Compound; Space group; System; Method; Remark; Result
AuAl2; Fm-3m; fluorite-type structure, in shear on (001) along [110], other stresses relaxed; PBEsol; "the same calculation in r2SCAN missed its lab check; in r2SCAN an instability sets in before the peak"; ideal shear strength (first peak of the true stress) 10.3 GPa
MoP; P-6m2; WC-type structure, in shear on (0001) along [2-1-10], other stresses relaxed; RPBE; "the same calculation in r2SCAN missed its lab check; in r2SCAN an instability sets in before the peak"; ideal shear strength (first peak of the true stress) 25.2 GPa
IrSi; Pnma; MnP-type structure, axes b < a < c, in shear on (101) along [010], other stresses relaxed; RPBE; "the same calculation in r2SCAN missed its lab check; in r2SCAN an instability sets in before the peak"; ideal shear strength (first peak of the true stress) 10.4 GPa
CoAl; Pm-3m; in shear on (001) along [100], other stresses relaxed; r2SCAN; "this method missed its lab check; run without spin, though a magnetic state lies lower at the highest stress"; "ideal shear strength (first peak of the true stress) 30.8 GPa; ratio of the ideal strength to the shear modulus 0.187"